Calculated properties

| Formula | Case | Functional | Remark | Phonon frequency (below which 50% of the heat is carried) [THz] | Phonon mean free path (below which 50% of the heat is carried) [nm] |
|---|---|---|---|---|---|
| 4H-silicon carbide | platinum incorporated on the carbon sublattice, 4H structure, k site of the C sublattice, defect charge +2, 1e20 defects per cm³, BTE-RTA at 300 K, phonon-carrier scattering excluded | PBEsol (partly with r2SCAN force constants) + T-matrix and Boltzmann transport | the same calculation in r2SCAN missed its lab check on dopants that give free carriers; the defect's scattering is probably a little low; from a small supercell, whose images affect the defect strongly | 5.5 | 110 |